[r2SCAN ΔSCF on r2SCAN+rVV10 geometries] clean Mo(110), surface Mo atom (bonded to 10 Mo, and to O of the adsorbate; level with the adsorbate-free surface's top heavy atom; one of 2 alike) beside reacted H2O (split into OH (on Mo) and H (on Mo)), at a coverage of 0.89/nm² (remark: other products may be lower): core-level Mo 3d5/2 binding energy (from the Fermi level, calibrated to one measured line) = 227.82 eV, core-level Mo 3d5/2 binding-energy shift (relative to the substrate's own line) = -0.08 eV, initial-state part of the Mo 3d5/2 shift (relative to the substrate's own line) = 0.04 eV, final-state (screening) part of the Mo 3d5/2 shift (relative to the substrate's own line) = -0.12 eV